r2SCAN+D3(BJ)-ATM predicts that the (11-20) CsCd4P3 surface [R-3m] (4.3 Å film) has a surface energy γ of 0.50 J/m².
rSCAN predicts that a thin film exposing the (0001) face of lanthanum (La) (about 9 Å thick) has a workfunction of 3.25 eV.
DFT (PBE) gives the (110) YScN2 surface [P4/mmm] (11.8 Å film) (remark: doubtful: the gap is so narrow that the bands may be crossed or inverted) a calculated lowest direct bandgap of 0.093 eV.
vdW-DF-C09 gives the (11-20) surface of Li4AgCuSb2 [R3m] (4.6 Å film) a calculated lowest direct bandgap of 0.520 eV.
r2SCAN+D3(BJ) predicts that Bi2Sb2STe5 [Pm] has a hole effective mass (harmonic mean over directions) of 0.102 m_0.
DFT-LDA gives ZnCd3Te4 [P-43m] a max. Γ phonon freq. (computed cell) of 173.3 cm⁻¹ and an E_mix (ref. ZnTe and CdTe, both F-43m) of 6.727 meV atom⁻¹.
DFT (PBEsol) predicts that CsK3Se5S [P1] has an atomic volume of 30.1 Å3/atom.
DFT (PBE) gives In_Ag in LiAg2 [P-3m1] (1 in 18) (remark: doubtful) an energy of substitution of -0.35 eV.
DFT (r2SCAN) predicts that neutral V_Ge (site 3 of 3) in Ge3Si [R-3m] (32-atom cell) has a calculated energy of the lowest unoccupied state relative to the highest occupied state of 0.000 eV.
PET-OMAD-S (machine-learned potential) predicts that Al5PAs3Sb [Cm] has a lowest Γ-point phonon frequency excluding acoustic modes (imaginary reported as negative) of 62.17 cm⁻¹.
DFT-LDA predicts that a thin film exposing the (0001) face of magnesium oxide (MgO) (about 11 Å thick, with Ni for the outermost Mg) has a calculated bandgap of 0.00 eV.
DFT (PBE) predicts that the (100) CuCrF4 surface [Cmmm] (13.5 Å film) has a surface energy γ of 0.72 J/m².